{"formula": "Cs2NaLi3F6 (cesium sodium lithium fluoride)", "sg": "C2", "xc": "DFT (LDA)", "remark": "doubtful: it includes the strain energy of another functional's geometry", "energy of mixing ΔE_mix (reference states: CsNa2F3 and CsLi2F3, both in space group Immm) [meV/atom]": 6.889}
{"formula": "CsNaLiF3", "sg": "I4mm", "xc": "RPA@r2SCAN", "remark": "doubtful: the cell and its end members may not have kept one structure", "energy of mixing ΔE_mix (reference states: CsNa2F3 and CsLi2F3, both in space group Immm) [meV/atom]": 13.38}